First-principles data

Crystal; Space group; Case; Method; Remark; Result
(3OH + H2O)/AlN(0001) with one adsorbate on each top-layer Al; -; "surface O atom (bonded to H and Al; accepting an H bond from O, donating an H bond to Cl; 0.1 Å below the adsorbate-free surface's top heavy atom) beside reacted SiH2Cl2 (split into ClH2Si (on O) and Cl (with no bond to the surface)), θ = 1.00 nm⁻²"; r2SCAN ΔSCF on r2SCAN+rVV10 geometries; "its lab check passed, but had no case like this; the slab has an unscreened polarization field; the surface is metastable, as it has a lower form; the slab's own field lowers the top's lines by roughly 0.55 eV against the substrate's; other products may be lower"; O 1s core ionization energy (relative to the vacuum level of the surface with no adsorbate, calibrated using one experimental peak) 535.98 eV
α-cristobalite SiO2(101) with 4.9 single silanols per nm²; -; etch step (*CH2)SiF(CH3)2 + HF(g) + NH3(g) → *CH3 + NH3(g) + SiF2(CH3)2(g) (HF breaking the last Si-C back bond, with NH3 as the proton's relay), 1.63 nm² cell; transition-state theory on HSE06-D3(BJ)//r2SCAN+rVV10 with a CCSD(T) cluster correction; "r2SCAN+rVV10 missed its lab check on barriers; a higher saddle may lie on the way"; "log₁₀ of the surface reaction rate constant k (s⁻¹) from the adsorbed state at 25 °C -15.6; log₁₀ of the surface reaction rate constant k (s⁻¹) from the adsorbed state at 250 °C -3.6; log₁₀ of the surface reaction rate constant k (s⁻¹) from the adsorbed state at 600 °C 2.8"
diffusion of the pair of substitutional S and a vacancy on Al sites along the (101)[010] symmetric tilt grain boundary in θ-CuAl2; -; -; RPBE; "not checked against measurements; a lower structure of the clean boundary exists"; defect formation energy at the boundary minus that of the same defect in bulk CuAl2 -0.50 eV
the first intermediate in the aqueous cleavage of the Ge-Ge bond of Ge(GeH3)(OH)F-GeH3 (a cluster model of germanium) by F⁻; -; "3 further explicit waters, etchant at 1 mol/L, associative path; at this point: adduct"; ωB97M-V/SMD//B3LYP-D4; -; "Ge(central)–Ge(leaving) Wiberg index 0.93; charge of the central Ge in Knizia's intrinsic atomic orbital scheme 0.99 e; IAO charge on the leaving Ge 0.24 e"
a-InGaZnO (In:Ga:Zn = 10:1:1); -; "O atom (neighbours Ga at 1.85 Å (which has 4 O), Zn at 2.07 Å (5 O), In at 2.12 Å (4 O); 3.01 Å from the defect) at an O vacancy (charge 0; the missing O was bonded to 3 In and 1 Ga; nearest metals Ga at 1.7 Å, In at 1.9 Å, In at 2.4 Å, In at 2.9 Å and In at 3.5 Å)"; r²SCAN; "not checked against measurements; a learned potential made the glass; with the core hole its sign may differ"; "O 1s binding energy shift in the initial-state approximation, relative to the O mean in the pristine film 0.42 eV; initial-state O 1s core-level binding energy shift relative to the same atom in the defect-free structure 0.27 eV"
F at the coincidence interface between Ru(0001) and bcc Ta(110); -; area per solute 0.76 nm², surface cell ratio 6:5, relative rotation 19.5°, residual Ta strain 0.2% / -1.8%; GGA-PBEsol; "not checked against measurements; an idealized interface, with no sites tried inside the Ta"; impurity segregation energy from substitutional solution in bulk ruthenium, energetically most favourable site (negative if bound) -3.47 eV
the reaction MoOCl3* → MoOCl2* + Cl* on Mo(110) precovered with 10.7 H per nm²; -; 1.12 nm² cell; optB88-vdW//rev-vdW-DF2; "the same calculation in rev-vdW-DF2 missed its lab check on clean surfaces' barriers; the barrier may be too low, as DFT didn't follow the whole path"; "apparent activation energy relative to the gas-phase reactant -4.00 eV; coverage-induced shift of the transition-state energy from its clean-surface value, both relative to the gas phase 1.11 eV"
an extra Rh atom in amorphous GeO2; -; charge 0, mean over cells; PBEsol on r2SCAN geometries; "not checked against measurements; a learned potential made the glass"; overall barrier to travel 10 Å from the most stable position 1.79 eV
Al cluster of 5 atoms on β-Si3N4(10-10) carrying 4.5 NH2/nm² and 4.5 NH/nm²; -; no reaction with the surface; rev-vdW-DF2; "the same calculation in r2SCAN+rVV10 missed its lab check; the flat form isn't level"; flat-lying to heaped or upright conversion energy -0.44 eV
3C-SiC; F-43m; B on C's site next to a vacancy of C, 3C polytype, charge 0, spin 1/2, about Cs symmetry, nucleus: Si with 3 C at 1.87 to 1.92 Å, with the most spin; r2SCAN on HSE06 geometries; -; net spin within the atom's Voronoi cell 0.178 electrons
pre-reaction complex of the gas-phase ligand exchange NbH2Cl3 + BH3 → NbH3Cl2 + BH2Cl; -; spin multiplicity 1; ωB97X-D3(BJ); -; "d(Nb–Cl) for the bond broken by the reaction 2.28 angstrom; Mayer bond order of the reaction's scissile Nb–Cl bond 1.13; d(B–H) for the bond broken by the reaction 1.27 angstrom; Mayer bond order of the reaction's scissile B–H bond 0.61; Nb-H internuclear distance for the bond formed in going from reactants to products 1.96 angstrom; MBO(Nb–H) for the bond formed during the reaction 0.32"
antipolar orthorhombic (Pbca) Hf0.5Zr0.5O2 co-doped with 6.25 cat.% Ga and 6.25 cat.% P; -; fully relaxed, single Hf14Zr14Ga2P2O64 SQS; GGA-PBEsol; not checked against measurements; energy relative to the polar o-phase (Pca2_1) 28.0 meV per formula unit
amorphous ternary oxide containing indium and gallium in a mole ratio of 3 to 1; -; "O atom (of those within 4 Å) whose 1s level changes most at an O vacancy holding one H (charge -1; with two electrons trapped on metals)"; LAK ΔSCF on r2SCAN geometries; "not checked against measurements; a learned potential made the glass; without the cell's charged background, about 0.2 eV higher per unit of positive charge; most sites may ionize in a larger cell; some sites aren't minima in HSE06; some sites include a lasting rearrangement of the glass; most sites are probably less stable than at charge +1"; "mean O 1s core-level binding-energy shift over 18 sites (relative to the O mean in the defect-free film) -0.30 eV; lowest of 18 site-resolved oxygen 1s binding-energy shifts, with the oxygen mean in the defect-free film taken as zero -0.90 eV; O 1s BE shift vs. the defect-free film's O mean (highest of 18 sites) 0.51 eV; O 1s XPS binding energy shift from the oxygen average of the defect-free film, mean of the 5 sites coordinated to 2 In and 1 Ga -0.12 eV; mean shift in O 1s core-electron binding energy (ΔCEBE) across the 7 sites whose first coordination shell is 3 In, measured from the O average in the defect-free film -0.66 eV; O 1s XPS binding energy shift from the oxygen average of the defect-free film, mean of the 3 sites coordinated to 3 In and 1 Ga -0.08 eV"
fluorinated monoclinic HfO2(001) with 7.6 bridging F per nm²; -; recoil ejection of Hf from the surface, kick 50° from the outward normal at a random open azimuth to the Hf atom, which has 4 Hf-O and 2 Hf-F bonds to the surface and lies 1.13 Å below the highest atom, 1.06 nm² cell at 0 K; r²SCAN; -; "mean length of its Hf-O bonds to the surface before the kick 2.05 angstrom; mean length of its Hf-F bonds to the surface before the kick 2.10 angstrom; q_Bader of the kicked Hf (before the kick) 2.63 e; pre-recoil average Bader net charge of the fluorine atoms bonded to it -0.74 e; pre-recoil average Bader net charge of the oxygen atoms bonded to it -1.28 e"
a-InGaZnO (In:Ga:Zn = 1:3:6); -; "Zn atom (bonded to 4 O; to 5 O without the defect; 2.76 Å from the defect) at an O vacancy (charge +2; the missing O was bonded to 1 Ga and 3 Zn; nearest metals Zn at 2.0 Å, Zn at 2.0 Å, Ga at 2.2 Å, Zn at 2.8 Å and Ga at 3.0 Å)"; HSE06 on r2SCAN geometries; "such values missed their lab check; a learned potential made the glass; includes a lasting rearrangement of the glass"; electric quadrupole interaction constant C_Q(⁶⁷Zn) 21.8 MHz
amorphous ternary oxide containing gallium and zinc in a mole ratio of 1 to 2; -; "Ga atom (with a share of the trapped electrons; neighbours O at 1.88, 1.90 and 1.91 Å; nearest metal Zn at 2.42 Å; 4.68 Å from the defect) at interstitial H (charge -1; as a hydroxyl; nearest metals Ga at 2.5 Å, Zn at 2.6 Å, Zn at 2.7 Å, Zn at 2.8 Å and Ga at 2.8 Å)"; LAK ΔSCF on r2SCAN geometries; "not checked against measurements; a learned potential made the glass; metals trap two of the electrons, and in HSE06 such forms are almost never as stable as charge +1; without the cell's charged background, about 0.2 eV higher per unit of positive charge"; Ga 2p binding energy relative to the average for gallium in the defect-free film -0.52 eV
acetylacetonate (acac) adlayer on Al/Ru-terminated RuAl(110); -; 1.77 nm² cell, acac: acetylacetonate; optB88-vdW//rev-vdW-DF2; not checked against measurements; "E_f/adsorbate (mean) at 0.6 per nm², gas references CH4, H2O and H2 3.26 eV; E_f/adsorbate (mean) at 1.1 per nm², gas references CH4, H2O and H2 3.18 eV; E_f/adsorbate (mean) at 1.7 per nm², gas references CH4, H2O and H2 3.28 eV; E_f/adsorbate (mean) at 2.3 per nm², gas references CH4, H2O and H2 3.35 eV; E_f/adsorbate (mean) at 2.8 per nm², gas references CH4, H2O and H2 3.43 eV; E_f/adsorbate (mean) at 3.4 per nm², gas references CH4, H2O and H2 3.80 eV"
amorphous ternary oxide containing indium and zinc in a mole ratio of 5 to 1; -; "O atom (bonded to 2 In and 1 Zn; 3.74 Å from the defect) at an O vacancy (charge +2; the missing O was bonded to 3 In and 1 Zn; nearest metals In at 2.2 Å, In at 2.3 Å, Zn at 2.7 Å, In at 2.7 Å and In at 3.4 Å)"; HSE06 on r2SCAN geometries; "such values missed their lab check; a learned potential made the glass"; electric quadrupole coupling constant C_Q of the O-17 nucleus 5.00 MHz
acid ionization of [MoO2(C2H3O2)(C2H4O2)(OH)(H2O)] to [MoO3(C2H3O2)(C2H4O2)]⁻ and H⁺ with loss of H2O in aqueous solution; -; ligand, in any protonation state: acetate; LC-ωPBE-D3(BJ)/SMD//B3LYP-D4 with no outer waters and a literature proton hydration energy; "the same calculation in ωB97M-V/SMD missed its lab check; the method's mean absolute error on like measurements is 4.1 log units"; pK_a at 25 °C -0.1
amorphous ternary oxide containing indium and gallium in a mole ratio of 2 to 1; -; "In atom (bonded to 6 O; 2.71 Å from the defect) at interstitial H (charge -1; as a hydroxyl; nearest metals In at 2.5 Å, In at 2.7 Å, In at 2.7 Å, In at 2.7 Å and In at 2.8 Å)"; HSE06 on r2SCAN geometries; "such values missed their lab check, which had only other elements; a learned potential made the glass; metals trap two of the electrons, and in HSE06 such forms are almost never as stable as charge +1; includes a lasting rearrangement of the glass"; QCC C_Q for In-115 -184 MHz
amorphous InGaZnO4 with a surface OH density of 6.9 nm⁻²; -; "Ta atom (in C12H29N3Ta; bonded to 3 N, and to 2 O of the surface) of the adsorbed product of the step O-H* + Ta(NtBu)(NEt2)3 → O-Ta(NtBu)(NEt2)2* + HNEt2, θ = 0.86 nm⁻²"; r2SCAN ΔSCF on r2SCAN+rVV10 geometries; "not checked against measurements; one small patch, and a learned potential made the glass; the surface is metastable, as it has a lower form; the product may have lower forms; less sure for a transition metal in a compound"; "core-level Ta 4f7/2 binding-energy shift (relative to Ta bonded to 4 N in gaseous Ta(NtBu)(NEt2)3) 0.13 eV; initial-state part of the Ta 4f7/2 shift (relative to Ta bonded to 4 N in gaseous Ta(NtBu)(NEt2)3) 0.89 eV; final-state (screening) part of the Ta 4f7/2 shift (relative to Ta bonded to 4 N in gaseous Ta(NtBu)(NEt2)3) -0.76 eV"
fourth transition state in the aqueous cleavage of the Hf-O bond of Hf(OH)3-OHf(OH)3 (a cluster model of HfO2) by HO2⁻ (keeping its O-O bond); -; "3 further explicit waters, etchant at 1 mol/L, a path on which the metal first binds the new group; at this point: Hf-O breaks"; B3LYP-D4/C-PCM; -; "Hf–O distance to the leaving group 3.117 angstrom; magnitude of the imaginary vibrational frequency 99 cm⁻¹"
amorphous ternary oxide containing indium and zinc in a mole ratio of 2 to 1; -; "O atom (bonded to 2 In and 2 Zn; 3.68 Å from the defect) at an O vacancy (charge +2; the missing O was bonded to 3 In and 1 Zn; nearest metals Zn at 2.0 Å, In at 2.4 Å, In at 2.5 Å, In at 2.6 Å and In at 3.3 Å)"; HSE06 on r2SCAN geometries; "such values missed their lab check; a learned potential made the glass"; electric quadrupole coupling constant C_Q of the O-17 nucleus -1.25 MHz
fluorine-terminated bixbyite-type In2O3(111) with a F surface density of 3.4 nm⁻²; -; "ligand transfer F* + AlCl(CH3)2 → CH3* + AlFCl(CH3), which hands CH3 to a top In atom (originally bonded to 3 O and 3 F; already with 2 CH3 in place of as many F; already 2.7 Å from its original site), 1.78 nm² supercell"; transition-state theory on ωB97M-V//r2SCAN+rVV10; "r2SCAN+rVV10 missed its lab check on barriers; the barrier may be largely the molecule's release from another site; the products lie above the transition state; the reagent may bind far more strongly at the surface's O"; "log10 k (k in s⁻¹) at 150 °C, starting from the adsorbed state -6.7; log10 k (k in s⁻¹) at 250 °C, starting from the adsorbed state -3.1; log10 k (k in s⁻¹) at 350 °C, starting from the adsorbed state -0.6"